First-principles data

## diamond cubic Si, indium–vacancy pair (V_Si–In_Si), charge -2, spin 1/2, about C2h symmetry, nucleus: Si with 3 Si at 2.34 to 2.39 Å and 1 In at 2.83 Å, with the most spin, mean of 4 alike
HSE06 results
remark: the isotropic part lacks core polarization
isotropic ²⁹Si hyperfine coupling a: -171 MHz
axial ²⁹Si hyperfine coupling b (A∥ = a + 2b): -17.7 MHz

## free-standing (110) slab of monoclinic (P21/c) HfO2 with 8 cation layers, each face with 3 extra O in peroxide form per 38 Å² surface cell
r2SCAN+rVV10 results
remark: not checked against measurements
change from the bulk in the spacing between cation layers 1 and 2 (counted from the surface, mean of both faces): -9.4 %
change from the bulk in the spacing between cation layers 2 and 3 (counted from the surface, mean of both faces): 3.1 %
change from the bulk in the spacing between cation layers 3 and 4 (counted from the surface, mean of both faces): -0.9 %
change from the bulk in the spacing between cation layers 4 and 5 (counted from the surface, mean of both faces): 0.6 %

## amorphous In-Zn oxide (In:Zn = 1:1), Zn atom (bonded to 4 O; 3.70 Å from the defect) at an O vacancy holding two H (charge +2; as one H on metal and a hydroxyl; the missing O was bonded to 2 In and 1 Zn; nearest metals Zn at 1.9 Å, In at 2.0 Å, In at 2.3 Å, In at 3.2 Å and In at 3.4 Å)
r²SCAN results
remark: not checked against measurements; a learned potential made the glass; without the cell's charged background, about 0.2 eV higher per unit of positive charge; with the core hole its sign may differ
initial-state Zn 1s binding-energy shift (relative to its element's mean in the defect-free film): -0.09 eV
initial-state Zn 1s binding-energy shift (relative to the same atom without the defect): 0.01 eV

## calcium- and zirconium-codoped wurtzite AlN, with 16.7% and 16.7% of cation sites occupied, respectively, (0001) layer biaxially strained by -3%, one Al32Ca8Zr8N48 quasirandom cell, no configurational averaging
r2SCAN+rVV10 results
remark: this method missed its lab check
optical permittivity perpendicular to c: 5.13
optical permittivity along c: 5.28

## gaseous SbH2(iPr)
PBE0-D3(BJ) results
dipole moment: 1.03 D
HOMO energy: -6.79 eV
theoretical HOMO-LUMO gap: 6.31 eV
zero-point energy: 280.3 kJ/mol
standard entropy at 298 K: 349 J/(mol K)
harmonic wavenumber of the strongest infrared band: 1945 cm-1

## inward diffusion of C at the Ru/Si-terminated CsCl-type RuSi(110) surface, C at 1.4 at./nm², from its strongest binding site on the surface to its strongest within 2.15 Å below it
RPBE on rescaled rev-vdW-DF2 geometries results
remark: not checked against measurements
overall barrier (without zero-point energy): 1.12 eV

## excess Sb atom dissolved in methylated organosilicate (SiCOH), one –CH3 per Si, charge q = 0, average of all cells
PBEsol on r2SCAN geometries results
remark: not checked against measurements; the glass is a bond-switching model; charge or spin leaves the guest in some cells; an electronic state is unsure
barrier to migrate 10 Å from its lowest site: 1.94 eV

## Mo(110) surface with a 1/2 ML (2×1) oxygen overlayer in threefold sites, surface Mo atom (bonded to H, O and 10 Mo; 1.1 Å below the adsorbate-free surface's top heavy atom) beside reacted HF (split into F (on Mo) and H (on Mo)), surface coverage 0.89 nm⁻²
RPBE ΔSCF on r2SCAN+rVV10 geometries results
remark: its lab check passed, but had no case like this; other products may be lower
core-level Mo 3d5/2 binding energy (from the Fermi level, calibrated to one measured line): 228.07 eV
core-level Mo 3d5/2 binding-energy shift (relative to the substrate's own line): 0.18 eV

## Nb [Im-3m], nitrogen interstitial defect (N_i), lowest-energy site, N coordinated by 6 Nb, relative to gas-phase N2
PBEsol on rescaled r2SCAN geometries results
remark: the same calculation in r2SCAN missed its lab check on heats of solution
solution energy (without zero-point energy): -2.76 eV
solution energy (with zero-point energy from r2SCAN): -2.74 eV

## Cl transfer from Al(CH3CH(CH2)CH3)2Cl* to the Al/Rh-terminated RhAl(110) surface to give Al(CH3CH(CH2)CH3)2* and Cl*
optB88-vdW//rev-vdW-DF2 results
remark: the same calculation in rev-vdW-DF2 missed its lab check
energy of the transition state relative to the gas-phase reactant: -1.93 eV

## bare TiN(100), reaction Ru(EtCp)(dmpd) → Ru(EtCp)* + dmpd* (Ru(EtCp)(dmpd) = (2,4-dimethylpentadienyl)(ethylcyclopentadienyl)ruthenium) at a full inhibitor layer of butylphosphonic acid (bound by BuPO3H2 → PC4H10O3* + ½ H2; 5.6 per nm²), less one molecule per cell,, 1.78 nm² cell, gas at 10 Pa
transition-state theory on rev-vdW-DF2//r2SCAN+rVV10 results
remark: not checked against measurements; a surface atom is drawn up, over an unknown barrier; from a constrained structure, not a true saddle; its electronic state is in doubt; with estimated vibrations
log10 of the rate constant of the reaction from the adsorbed state in s⁻¹ (250 °C): -66.1

## TiO2 crystallized in the anatase phase, I41/amd structure, (001) layer retaining 50% of its full misfit strain on SrVO3
PBEsol results
remark: not checked against measurements
lowest zone-center optical phonon (24-atom cell, no LO-TO splitting): 67 cm-1
highest zone-center optical phonon (24-atom cell, no LO-TO splitting): 797 cm-1